DFT results

Formula  Symmetry  System  Functional  Remark  Result
CdZrZnSn  Pmmm, no. 47  -  PET-MAD-S 1.6 (machine-learned potential)  without LO-TO splitting  top optical phonon 207 cm-1
RbNaTa$_{2}$O$_{6}$  Fm$\bar{3}$m, no. 225  -  r²SCAN  -  mean electron mass 0.42 m_e
SnGeSeTe  P4mm, no. 99  -  r²SCAN  without LO-TO splitting  top optical phonon 185 cm-1
Si$_{2}$Te$_{5}$  C2/m, no. 12  -  r²SCAN  -  density 4.963 g/cm³; mean distance to the nearest neighbour 2.639 Å; lattice constant a 13.26 Å; lattice constant b 4.760 Å; lattice constant c 8.902 Å; β of the conventional cell 124.2 °
TaNO  C2/m, no. 12  under biaxial strain of -0.8% in the (001) plane  r²SCAN  -  static permittivity 32.2
Hf$_{4}$Ni$_{4}$AlGaSb$_{2}$  I$\bar{4}$, no. 82  -  PBEsol+DMFT  -  largest lasting moment of a d shell in the paramagnet 0.000 μB; largest instantaneous moment of a d shell 1.008 μB
InGa4Sb3Te3  Pmm2  -  GGA-PBEsol  -  bulk modulus 32 GPa
SrCuO$_{6}$I  P312, no. 149  ε_[1$\bar{1}$00] = -0.75%, uniaxial  r²SCAN  -  largest spin moment on one atom 1.020 μB; energy relative to the unstrained cell 0.348 meV/atom; uniaxial stress, positive in tension -1.090 GPa